Within PBEsol ΔSCF on r²SCAN+rVV10 geometries, a C atom (in C2H3O; bonded to 3 H and C) of reacted acetic acid (split into C2H3O (on Ta), O (on Ta) and H (on Ta)) on bare θ-TaN(0001), ending in Ta (coverage = 1.12/nm2) (remark: not checked against measurements; the surface is metastable, as it has a lower form; other products may be lower) is found to have a work-function-corrected C 1s BE shift (adsorbate-free surface Φ added) relative to C bonded to 3 H and C in gas-phase AcOH of -1.66 eV.
Within r²SCAN ΔSCF on r²SCAN+rVV10 geometries, a C atom (in C5H13OSi; bonded to 3 H and C; one of 2 alike) of the adsorbed product of the step O-SiMe2(NMe2)* + iPrOH → O-SiMe2(OiPr)* + HNMe2 (earlier: SiMe2(NMe2)2 binds at O-H and loses NMe2 as HNMe2) on OH-terminated α-cristobalite SiO2(101) bearing 4.9 single Si–OH groups per square nanometer (coverage = 0.61/nm2) (remark: not checked against measurements; the product may have lower forms) is found to have a C 1s CLS referenced to C bonded to 3 H and C in the free iPrOH molecule, mean of 2 such atoms of -0.12 eV, an initial-state part of the C 1s shift (relative to C bonded to 3 H and C in gaseous iPrOH, a mean over 2 such atoms) of 0.74 eV and a final-state (screening) part of the C 1s shift (relative to C bonded to 3 H and C in gaseous iPrOH, a mean over 2 such atoms) of -0.86 eV.
The complex formed by C on the O site and Sr on the Zr site in monoclinic ZrO2 in P2_1/c (charge +2, on the O site with 3 Zr at 2.05 to 2.16 Å, atom: C with 2 O at 1.31 to 1.32 Å and 2 Zr at 2.36 to 2.64 Å, part of the defect) was studied in PBEsol ΔSCF on r²SCAN geometries (remark: such values missed their lab check; less sure, as charge may have moved towards the hole), where its C 1s core-level binding energy shift relative to interstitial C in charge state +4 equals -3.50 eV.
Within PBEsol ΔSCF on r²SCAN+rVV10 geometries, a C atom (bonded to 3 H and Ga; one of 2 alike) of intact adsorbed GaMe3 on pristine surface of amorphous Al2O3 (coverage = 0.90/nm2) (remark: not checked against measurements; one small patch, and a learned potential made the glass; partly dissociated, with a bond stretched by over 18%; at best metastable, as a reacted form is lower) is found to have a C 1s CLS (ref.: C bonded to 3 H and Ga in GaMe3 gas) of 0.05 eV.
Within r²SCAN ΔSCF on r²SCAN+rVV10 geometries, a C atom (in CO; bonded to O, and to Si of the surface) of reacted Mo(CO)6 (split into C5MoO5 (on Ge and Si) and CO (on Si)) on clean p(2×2)-reconstructed Si0.5Ge0.5(100) surface with asymmetric dimers (coverage = 0.82/nm2) (remark: not checked against measurements; one random arrangement of the alloy; other products may be lower; less sure, as electrons probably drifted into a level that the hole pulls down) is found to have a C 1s binding energy shift referenced to the C bonded to O and Mo in gas-phase hexacarbonylmolybdenum of -1.81 eV and a final-state (screening) part of the C 1s shift (relative to C bonded to O and Mo in gaseous hexacarbonylmolybdenum) of -2.88 eV.
A C atom (in a molecule with no bond to the surface; bonded to 2 H, O and C) of intact adsorbed SiMe3(OEt) on 0.25 ML O(hcp)/Ru(0001)-(2×2) (coverage = 0.99/nm2) was studied in RPBE ΔSCF on r²SCAN+rVV10 geometries (remark: not checked against measurements), where its core-level C 1s binding-energy shift (relative to C bonded to 2 H, O and C in gaseous SiMe3(OEt), after adding the adsorbate-free surface's work function) equals -0.61 eV.
A C atom (in CH3; bonded to 3 H, and to Si of the surface) of reacted Pt(MeCp)Me3 (split into C8H13Pt (on Si) and CH3 (on Si)) on clean Si(100)-p(2×2) with buckled dimers (coverage = 0.85/nm2) was studied in PBEsol ΔSCF on r²SCAN+rVV10 geometries (remark: not checked against measurements; other products may be lower), where its core-level C 1s binding-energy shift (relative to C bonded to 3 H and Pt in gaseous Pt(MeCp)Me3) equals -0.32 eV.
A C atom (in C8H24N4Ta; bonded to 3 H and N; one of 8 alike) of the adsorbed product of the step O-H* + Ta(NMe2)5 → O-Ta(NMe2)4* + HNMe2 on (001)-oriented monoclinic HfO2 after surface hydroxylation (7.6 × 10¹⁴ OH/cm² in bridging sites) (coverage = 0.95/nm2) was studied in HSE06 ΔSCF on r²SCAN+rVV10 geometries (remark: not checked against measurements; the product may have lower forms), where its shift of the C 1s binding energy relative to C bonded to 3 H and N in gaseous Ta(NMe2)5 equals -0.17 eV.
Within PBEsol ΔSCF on r²SCAN+rVV10 geometries, a C atom (in C6H14N; bonded to 3 H and C; one of 4 alike) of the adsorbed product of the step SiH3(NiPr2) → SiH3* + NiPr2* on Mo(110), with half a layer of O in threefold hollows (2×1) (coverage 0.89 per nm²) (remark: not checked against measurements; the product may have lower forms) is found to have a work-function-corrected C 1s BE shift (adsorbate-free surface Φ added) relative to C bonded to 3 H and C in gas-phase SiH3(NiPr2) of -0.91 eV.
Within r²SCAN ΔSCF on r²SCAN+rVV10 geometries, a C atom (bonded to H, 2 C and Ru; C-C 1.44 to 1.46 Å, C-Ru 2.12 Å; one of 2 alike) of intact adsorbed Ru(EtCp)2 on bare RuAl (110) substrate (coverage = 1.00/nm2) (remark: not checked against measurements; partly dissociated, with a bond stretched by over 18%; at best metastable, as a reacted form is lower) is found to have a core-level C 1s binding-energy shift (relative to C bonded to H, 2 C and Ru in gaseous Ru(EtCp)2, a mean over 2 such atoms, after adding the adsorbate-free surface's work function) of -0.95 eV, an initial-state part of the C 1s shift (relative to C bonded to H, 2 C and Ru in gaseous Ru(EtCp)2, a mean over 2 such atoms, after adding the adsorbate-free surface's work function) of 1.22 eV and a final-state (screening) part of the C 1s shift (relative to C bonded to H, 2 C and Ru in gaseous Ru(EtCp)2, a mean over 2 such atoms, after adding the adsorbate-free surface's work function) of -2.17 eV.
Within r²SCAN ΔSCF on r²SCAN+rVV10 geometries, a C atom (bonded to H and 2 C; one of 5 alike) of intact adsorbed PhSH on bare TiN (100) substrate (coverage = 0.86/nm2) (remark: not checked against measurements) is found to have a core-level C 1s binding-energy shift (relative to C bonded to H and 2 C in gaseous PhSH, a mean over 5 such atoms, after adding the adsorbate-free surface's work function) of -2.52 eV, an initial-state part of the C 1s shift (relative to C bonded to H and 2 C in gaseous PhSH, a mean over 5 such atoms, after adding the adsorbate-free surface's work function) of 0.53 eV and a final-state (screening) part of the C 1s shift (relative to C bonded to H and 2 C in gaseous PhSH, a mean over 5 such atoms, after adding the adsorbate-free surface's work function) of -3.05 eV.
Within HSE06 ΔSCF on r²SCAN+rVV10 geometries, a C atom (in C2H6Al; bonded to 3 H and Al; one of 2 alike) of the adsorbed product of the step S-H* + AlMe3 → S-AlMe2* + CH4 on SH- and H-passivated Ge(100)-2×1 (one of each per dimer, SH lining one side of the row and H the other) (coverage = 0.78/nm2) (remark: not checked against measurements; the product may have lower forms) is found to have a C 1s binding energy shift relative to C bonded to 3 H and Al in gas-phase trimethylaluminum of -1.35 eV.
A C atom (bonded to H and 2 C, and to Co of the surface; one of 3 alike) of intact adsorbed benzotriazole on clean Co(0001) surface (coverage = 1.19/nm2) was studied in r²SCAN ΔSCF on r²SCAN+rVV10 geometries (remark: not checked against measurements), where its core-level C 1s binding-energy shift (relative to C bonded to H and 2 C in gaseous benzotriazole, a mean over 3 such atoms, after adding the adsorbate-free surface's work function) equals -1.02 eV, its initial-state part of the C 1s shift (relative to C bonded to H and 2 C in gaseous benzotriazole, a mean over 3 such atoms, after adding the adsorbate-free surface's work function) equals 1.80 eV and its final-state (screening) part of the C 1s shift (relative to C bonded to H and 2 C in gaseous benzotriazole, a mean over 3 such atoms, after adding the adsorbate-free surface's work function) equals -2.82 eV.
A C atom (bonded to H, 2 C and Pt; one of 3 alike) of intact adsorbed Pt(MeCp)Me3 on (2×2) phase of fcc-site O on Ir(111) at 1/4 ML coverage (coverage = 0.98/nm2) was studied in RPBE ΔSCF on r²SCAN+rVV10 geometries (remark: not checked against measurements), where its core-level C 1s binding-energy shift (relative to C bonded to H, 2 C and Pt in gaseous Pt(MeCp)Me3, a mean over 3 such atoms, after adding the adsorbate-free surface's work function) equals -0.03 eV.
Within PBEsol ΔSCF on HSE06 geometries, a C atom (bonded to 3 Si at 1.79 to 1.80 Å; 2.1 Å from the defect's centre; 3.6 Å into the 4H-SiC from the interface) at a Si vacancy (charge -2; spin moment 2 μB; 5.3 Å into the 4H-SiC from the interface) in a stack of 4H-SiC(11-20) with an overlayer of SiO2 (remark: atoms' shifts narrowly missed their lab check; one small model of the interface; the mean of any spin-split line) is found to have a C 1s CLS vs. the mean BE inside defect-free 4H-SiC of -2.33 eV.
Within r²SCAN ΔSCF on r²SCAN+rVV10 geometries, a C atom (in C5H5; bonded to H and 2 C, and to Cu of the surface; one of 4 alike) of reacted MgCp2 (split into C5H5Mg (on Cu) and C5H5 (on Cu)) on clean Cu(100) surface (coverage = 0.99/nm2) (remark: not checked against measurements; other products may be lower) is found to have a core-level C 1s binding-energy shift (relative to C bonded to H, 2 C and Mg in gaseous MgCp2, after adding the adsorbate-free surface's work function) of -1.23 eV, an initial-state part of the C 1s shift (relative to C bonded to H, 2 C and Mg in gaseous MgCp2, after adding the adsorbate-free surface's work function) of 1.39 eV and a final-state (screening) part of the C 1s shift (relative to C bonded to H, 2 C and Mg in gaseous MgCp2, after adding the adsorbate-free surface's work function) of -2.62 eV.